Computed values

formula	space group	system	observed	theory	remark	formation enthalpy [eV per atom]
VNi	Amm2	-	-	PBEsol	-	-0.13
triclinic SrBaH2Br4	P1	P1-ordered, unlike-pair fraction 58%	-	LDA	doubtful: it includes the strain energy of another functional's geometry	-1.99
Au2AgSb	P4/mmm	-	-	BLYP	-	0.07
Ruddlesden–Popper Ti2Sr3O7	I4/mmm	-	-	PBEsol	-	-3.22
rhombohedral Sn2CoMgO6	R3	-	-	r²SCAN+rVV10	doubtful: it includes the strain energy of another functional's geometry	-1.98
tetragonal Zn3Li4	I4/mmm	-	-	WC	-	-0.10
hexagonal BaKSb	P-62m	-	-	PBEsol	-	-0.76
zincblende MoN	-	-	MoN (phase not stated): formation enthalpy = -17 kcal/mol	WC	doubtful: it includes the strain energy of another functional's geometry	-0.19
Ta4Te5S3	Cm	-	-	r²SCAN	doubtful: it includes the strain energy of another functional's geometry	-0.70
hexagonal TaNb5	P-62m	-	-	HSE06	doubtful: it includes the strain energy of another functional's geometry	0.32
cubic Zn6NSbBi2	Fm-3m	-	-	vdW-DF2	-	0.28
orthorhombic SnInZr	Cmcm	-	-	BEEF-vdW	doubtful: it includes the strain energy of another functional's geometry	-0.30
SeS2	P63/mmc	-	-	r²SCAN+D3(BJ)	-	0.56
trigonal CdHgMg2Te4	P3m1	-	-	PBEsol	-	-0.53
tetragonal Ga2AgNaTe4	I-42m	-	-	HSE06	-	-0.50
hexagonal Ti7HfS8	P-6m2	-	-	SCAN	doubtful: it includes the strain energy of another functional's geometry	-1.67
AuInSe2	R-3m	-	-	PBEsol	-	-0.22
orthorhombic Ru7Ge4	Imm2	-	-	PBEsol	-	-0.06
monoclinic RuGe2	C2/m	-	-	PBEsol	-	-0.33
cubic VZrPbSrO6	F-43m	-	-	LDA	doubtful: it includes the strain energy of another functional's geometry	-2.96
orthorhombic Co2MoHfSi4	Pmmm	-	-	HSE06	-	-0.14
orthorhombic BiCd2PSe6	Cmc21	-	-	r²SCAN	doubtful: it includes the strain energy of another functional's geometry	-0.32
hexagonal In2NiZr6	P-62m	-	-	SevenNet-l3i5 (machine-learned potential)	-	-0.29
tetragonal HfZr3CN3	P4/mmm	-	-	rVV10	-	-1.60